LDA predicts that tetragonal P42/nmc ZrO2 with Al substituting 6.25% of the cation sites and charge-compensating vacancies on 1.56% of the O sites (cell and ions relaxed to zero stress, single Zr30Al2O63 SQS cell) (remark: not checked against measurements) has a calculated band gap (counting any defect levels) of 3.92 eV.

optB88-vdW//rev-vdW-DF2 predicts that the ligand detachment step Mo((CH3)3CN)2(ad) → Mo((CH3)3CN)(ad) + (CH3)3CN(ad) on the (111) facet of Mo (remark: this method puts whole depositions too far uphill) has a reaction energy (each species adsorbed separately) of 0.74 eV.

PBE0-D3(BJ)//ωB97X-D3(BJ) gives the gas-phase ligand-exchange reaction Ga(CH3)3 + TiCl4 → Ga(CH3)2Cl + Ti(CH3)Cl3 (remark: not checked against measurements) a reaction enthalpy at 298 K of 4.2 kJ/mol.

r2SCAN on r2SCAN+rVV10 geometries gives an O atom (bonded to H and O) of intact adsorbed H2O2 on bare NiSi(010), in the setting Pnma, whose b is the shortest axis (coverage 0.89 per nm²) (remark: the thin slab distorts; the surface is metastable, as it has a lower form; at best metastable, as a reacted form is lower) a Bader charge of O (ground state) of -0.54 e, a Bader charge of O (with the core hole, counting its charge) of -0.56 e and an adsorbate's gain of Bader electrons with the core hole (which overstates the charge transfer) of 1.01.

r2SCAN+rVV10 gives a free-standing (110) slab of nonpolar orthorhombic (Pbcn) Hf0.5Zr0.5O2 with 3 cation layers (hkl relative to a 5.0 Å × 5.7 Å × 5.2 Å cell, alternating Hf and Zr cation planes, unpassivated) (remark: not checked against measurements) a mean bond length in cation layer 1 (counted from the surface, mean of both faces) of 2.061 Å and a mean bond length in cation layer 2 (counted from the surface, mean of both faces) of 2.085 Å.

rev-vdW-DF2 predicts that SiBr2I2 adsorbed on Si-terminated NbSi2(10-12) has a zero-point energy change on adsorption of 0.01 eV, a net Bader charge on the adsorbate of -0.08 e, a work function change on adsorption (one adsorbate per 1.53 nm²) of -0.34 eV and a highest harmonic wavenumber of the adsorbate of 443 cm-1.

transition-state theory on optB88-vdW//r2SCAN+rVV10 predicts that the reaction C4H10O3P* + H2 → BuPO3H2 + H* at a full inhibitor layer of butylphosphonic acid (bound by BuPO3H2 + OH* → PC4H10O3* + H2O; 3.4 per nm²) on amorphous TiO2 with 4.1 OH per nm² (1.46 nm² cell, gas at 10 Pa) (remark: r2SCAN+rVV10 missed its lab check on layers' densities and losses; a lower path may exist; no saddle was found; one patch of a glass that a learned potential made; the loss may only thin the layer) has a log10 of the net rate per site in s⁻¹, ignoring competing reactions (150 °C) of -32.0, a log10 of the net rate per site in s⁻¹, ignoring competing reactions (250 °C) of -23.8, a log10 of the net rate per site in s⁻¹, ignoring competing reactions (350 °C) of -18.4 and a log10 of the net rate per site in s⁻¹, ignoring competing reactions (450 °C) of -14.4.

PBEsol on r2SCAN geometries gives amorphous Ru70Ta30 with one Ru atom replaced by Al (avg. over sites) (remark: not checked against measurements; a learned potential made the glass) a substitution energy (against bulk Al and bulk Ru) of -0.77 eV.